Simulation summary

[r2SCAN meta-GGA] IrLaSe₃ in Pnma: La-site Vzz = 2.89 ×10²¹ V/m², asymmetry parameter of the electric field gradient at La = 0.71, magnitude of CQ(La) = 14.4 MHz, max. NQR freq. (La) = 2.92 MHz
[r2SCAN shifted to the HSE06 gap] Sr₂S₂O₇ in Cm: n(589 nm) at 11° from the a axis = 1.62, RI at 589 nm (32° from the c axis) = 1.67, RI at 589 nm (along b) = 1.69
[r2SCAN+rVV10] NH₄LuCl₄ in C2/c: average electron effective mass = 5.80 m_e
[r2SCAN meta-GGA] Pd₃RhV₂ in Pmm2: mean Bader atomic volume of vanadium = 10.0 Å^3, mean Bader atomic volume of rhodium = 16.2 Å^3, mean Bader atomic volume of palladium = 16.3 Å^3
[HSE06 hybrid DFT] Ba2PtP2 in C2/m: calculated band-gap energy = 0.00 eV
[r2SCAN meta-GGA] ZrPd5P in P4/mmm: first-neighbor distance r(Pd–P) = 2.45 Å, first-neighbor distance r(Zr–Pd) = 2.82 Å
[r2SCAN+rVV10] SnBeRbCl₅ in C2/c: VB1–VB2 splitting = 0.59 eV
[r2SCAN meta-GGA] Ga₃Zn₄PdLa₂ in P4̄m2: ΔEf = -0.59 eV per atom
[r2SCAN meta-GGA] Ru₄MnV₃ in Pmmm: ΔEf = -0.31 eV per atom
[r2SCAN meta-GGA] Fe₉V₂La in R3̄m: density of electronic states at εF = 0.74 per eV per atom
[r2SCAN meta-GGA] Mg14NiSn in Amm2: N(EF) with SOC = 0.35 per eV per atom
[r2SCAN meta-GGA] Bi₃Ba₂RbO₉ in P3̄m1: ΔEf = -1.77 eV per atom
[r2SCAN+rVV10] SnAuS₂ in R3̄m: L* (CIELAB colour) = 61, redness (a*) = 1, CIELAB b* (+ yellow, − blue) = 7, chroma in the CIE L*a*b* colour space = 7
[r2SCAN meta-GGA] ordered ScMg₁.₅Zn₁.₅ in Pm: calculated band-gap energy = 0.00 eV
[HSE06 hybrid DFT] UCs₂I₅Cl in I4mm: largest unsigned sphere-projected magnetic moment among uranium sites = 1.92 μB
[r2SCAN+rVV10] C₁₂H₆CdF₂N₂O₄ in C2/c: number of 2p electrons per nitrogen atom in filled states = 3.6, centre of gravity of the occupied N 2p states with respect to the top of the valence band = -4.07 eV, number of 1s electrons per hydrogen atom in filled states = 0.7, centre of gravity of the occupied H 1s states with respect to the top of the valence band = -5.91 eV, number of 2p electrons per fluorine atom in filled states = 5.3, centre of gravity of the occupied F 2p states with respect to the top of the valence band = -5.68 eV